{"formula": "bare (010) surface of NiSi (space group Pnma, b < a and b < c)", "case": "C atom (bonded to O and S, and to Si of the surface) of intact adsorbed COS, coverage 0.89 per nm²", "xc": "PBEsol ΔSCF on r²SCAN+rVV10 geometries", "remark": "its lab check passed, but had no case like this; the thin slab distorts; the surface is metastable, as it has a lower form", "C 1s core-electron binding energy (CEBE) from EF on a scale anchored to one measured line [eV]": 285.04}